Computed values

TiZrBa2N4 (P4mm)
functional: hybrid DFT (HSE06)
calculated widest gap near the Fermi level: 1.847 eV
calculated gap between filled and empty levels: 1.847 eV

Mo3S4 (R-3), vanadium replacing Mo, site fraction 1/12
functional: WC
net spin moment of the cell: 1.037 μB
largest spin moment on one atom: 0.629 μB

ZnTi4N2 (Cmcm)
functional: DFT (LDA)
density of states within about 0.4 eV of the Fermi level: 0.484 states/eV per atom

Ga4InPAs4(100) surface (Imm2), 8.1 Å thin film
functional: DFT (r2SCAN)
ionization potential: 5.11 eV

InMn3Ti5 (Imm2)
functional: DFT (PBEsol)
density: 6.598 g/cm³
mean distance to the nearest neighbour: 2.471 Å
lattice constant a: 3.038 Å
lattice constant b: 9.008 Å
lattice constant c: 9.545 Å
mean distance from Ti to its 12 nearest neighbours: 2.793 Å

AuPdSrAs2(100) surface (P4/nmm), 4.5 Å thin film
functional: hybrid DFT (HSE06)
remark: doubtful: it includes the strain energy of another functional's geometry
surface energy: 0.67 J/m²

Au6ZrMg (C2/m), Au_Zr^0 center, 32-atom supercell, referenced to the pure elements
functional: r2SCAN+SOC
remark: doubtful: it includes the strain energy of another functional's geometry
defect formation energy: 2.39 eV

ZrHfCa2Sb4 (P2/m), Hf_Zr^0 center, supercell of 32 atoms
functional: WC
density of states within about 0.4 eV of the Fermi level: 0.268 states/eV per atom

CoZrGe(100) surface (P4/nmm), 5.7 Å thin film
functional: DFT (PBEsol)
calculated band gap: 0.00 eV

Sn2Ag4Ba3(010) surface (C2/m), 7.2 Å thin film
functional: HISS
density of states within about 0.2 eV of the Fermi level: 0.489 states/eV per atom

MoTa3 (Fm-3m), Vac_Mo^0 center, in the tantalum-rich limit, using a cell of 32 atoms
functional: MS0
defect formation energy: 3.47 eV

VHf2Se4S2 (C2/m)
functional: r2SCAN+rVV10
remark: doubtful
density of states within about 0.4 eV of the Fermi level: 0.357 states/eV per atom

La3Zn2Ga (P4/mmm), Ag substituting for Zn, 1 in 8
functional: DFT (r2SCAN)
substitution energy: 0.12 eV

wurtz-stannite CdAg2GeS4, Si_Ge center, site fraction 1/4
functional: hybrid DFT (HSE06)
substitution energy: -1.00 eV

Ga2BN2P (Imm2), (100) surface, 4.8 Å film
functional: r2SCAN+rVV10
electron affinity: 4.44 eV

YAgAl (P31m)
functional: hybrid DFT (HSE06)
density of states within about 0.4 eV of the Fermi level: 0.454 states/eV per atom